Calculated properties

compound	symmetry	case	theory	result
LiFe6Si2Ge2	R3m, no. 160	-	LDA	density of states within about 0.4 eV of the Fermi energy 0.765 states/eV per atom; spin polarization around the Fermi energy -57.60 %; maximum local spin moment 1.583 μ_B
Mo4BCP2	P-3m1, no. 164	As replacing P, substituted fraction x = 1/8	PBEsol	density of states within about 0.4 eV of the Fermi energy 0.651 states/eV per atom
W2MoReS8	Pmm2, no. 25	-	optB88-vdW	density of states within about 0.4 eV of the Fermi energy 0.234 states/eV per atom
SrPd2Ge2	I4/mmm, no. 139	As replacing Ge, doped with 10% arsenic	optB88-vdW	density of states within about 0.4 eV of the Fermi energy 0.537 states/eV per atom